Crystal & System & Functional & Remark & Energy referenced to the polar Pca21 film [meV per formula unit] \\
\hline
lanthanum-doped ZrO$_2$ in the polar Pca2_1 phase, La on 6.25% of cation sites with compensating V_O on 1.56% of O sites & epitaxially strained to the (111) plane of the polar phase at +1% biaxial strain, in its own lowest-energy orientation, single Zr$_{30}$La$_2$O$_{63}$ SQS & DFT (r2SCAN) & not checked against measurements & 0.0 \\
monoclinic ZrO$_2$, space group P21/c, doped with erbium (6.25% of cation sites) and containing 1.56% compensating oxygen vacancies & epitaxially strained to the (111) plane of the polar phase at +2% biaxial strain, in its own lowest-energy orientation, single Zr$_{30}$Er$_2$O$_{63}$ SQS & DFT (r2SCAN) & not checked against measurements & -5.1 \\
tetragonal (P42/nmc) HfO2 with Nd on 6.25% of the cation sites and compensating vacancies on 1.56% of the O sites & clamped to the polar phase's (111) plane at +2% biaxial strain, in its own lowest orientation, one quasi-random Hf30Nd2O63 cell & DFT (PBEsol) & the same calculation in r2SCAN+rVV10 missed its lab check; the tetragonal cell is distorted, and is tetragonal only on average & 7.0 \\
tetragonal (P42/nmc) ZrO2 with Zn on 3.12% of the cation sites and compensating vacancies on 1.56% of the O sites & clamped to the polar phase's (001) plane at -2% biaxial strain, in its own lowest orientation, one quasi-random Zr31ZnO63 cell & DFT (r2SCAN) & the same calculation in r2SCAN+rVV10 missed its lab check & 10.1 \\
monoclinic Hf$_{0.5}$Zr$_{0.5}$O$_2$, space group P21/c, doped with lutetium (6.25% of cation sites) and containing 1.56% compensating oxygen vacancies & epitaxially strained to the (001) plane of the polar phase at 0% biaxial strain, in its own lowest-energy orientation, single Hf$_{15}$Zr$_{15}$Lu$_2$O$_{63}$ SQS & r²SCAN+rVV10 & not checked against measurements & -26.0 \\
tetragonal polymorph of Hf$_{0.5}$Zr$_{0.5}$O$_2$ (P42/nmc) with 6.25% of its cation sites taken by Al and 6.25% by Ta & epitaxially strained to the (001) plane of the polar phase at 0% biaxial strain, in its own lowest-energy orientation, single Hf$_{14}$Zr$_{14}$Al$_2$Ta$_2$O$_{64}$ SQS & DFT (LDA) & the same calculation in r2SCAN+rVV10 missed its lab check; the tetragonal cell is distorted, and is tetragonal only on average & 20.0 \\
Gd:HfO$_2$ in the antipolar Pbca phase, 6.25 cation% Gd, with compensating V_O on 1.56% of O sites & epitaxially strained to the (111) plane of the polar phase at -1% biaxial strain, in its own lowest-energy orientation, single Hf$_{30}$Gd$_2$O$_{63}$ SQS & DFT (PBEsol) & not checked against measurements & -11.7 \\
strontium-doped HfO$_2$ in the polar Pca2_1 phase, Sr on 6.25% of cation sites with compensating V_O on 3.12% of O sites & epitaxially strained to the (111) plane of the polar phase at 0% biaxial strain, in its own lowest-energy orientation, single Hf$_{30}$Sr$_2$O$_{62}$ SQS & r²SCAN+rVV10 & not checked against measurements & 0.0 \\